DFT results

Task: estimate the revPBE+D3 result for Pd2ZrSn (Fm-3m).
Answer: enthalpy of formation -0.78 eV per atom

Q: What does optB88-vdW give for Al4BaSe7 (Pc)?
A: The enthalpy of formation is -1.19 eV per atom.

Task: estimate the MS2 result for NaLuS2 (R-3m).
Answer: enthalpy of formation -1.96 eV per atom

Task: estimate the HSE06+D3 result for IrS2 (Pnma).
Answer: enthalpy of formation -0.60 eV per atom
As measured, IrS2 (Pnma) has a formation enthalpy of -138 kJ/mol.

Q: What does optB88-vdW give for KSi2P3 (C2/c)?
A: The enthalpy of formation is -0.40 eV per atom.

Q: What does HSEsol give for Y2Fe14B (P42/mnm)?
A: The enthalpy of formation is -0.05 eV per atom.

Q: What does PBEsol give for thallium tetrathiophosphate (Pnma)?
A: The enthalpy of formation is -0.40 eV per atom.

Task: estimate the B3LYP result for manganese germanium diarsenide (I-42d).
Answer: enthalpy of formation -0.26 eV per atom